1. ZnS (zinc sulfide), (10-10) thin film, about 10 Å thick: PBEsol+U electron affinity (EA) 3.6 eV
2. Na3AlGeSe(010) [Ima2, #46], 13.8 Å film: HSE06@PBE electron affinity (EA) 1.9 eV
3. monoclinic ZrO2 [P21/c], (010) surface, 5.2 Å film: HSE06@PBE electron affinity (EA) 1.4 eV; vs observed: ZrO2 (phase not stated): electron affinity = 2.07 eV
4. RbNaF2 [P4/mmm], (110) surface, 5.3 Å film: DFT-LDA electron affinity (EA) 1.2 eV
5. ZnTe (zinc telluride), (110) surface plane, 8.7 Å film: DFT (PBEsol) electron affinity (EA) 3.6 eV; vs observed: ZnTe (zincblende, F-43m): electron affinity = 3.53 eV (300 K)
6. InSb3Te6 [Pm, #6], freestanding sheet, 1 layer: PBE+D3(BJ) (remark: doubtful) electron affinity (EA) 4.6 eV
7. BaTe, (110) film, about 10 Å thick, with Cd for the outermost Ba: revTPSS electron affinity (EA) 5.2 eV
8. MgSiO3 (magnesium metasilicate) [C2/m, #12], (100) surface plane, 10.3 Å film: DFT (PBEsol) electron affinity (EA) 3.3 eV
9. Ga4AlSb5(11-20) [R3m, #160], 4.3 Å film: PBE0 electron affinity (EA) 3.3 eV
10. Bi2Sb2SeSTe4, freestanding sheet: HSE06@PBE electron affinity (EA) 4.3 eV
11. Y2Se3 [R-3m], sheet, 2 layers: HSE03 electron affinity (EA) 4.6 eV
12. ZrF2, sheet: PBEsol+SOC electron affinity (EA) 2.7 eV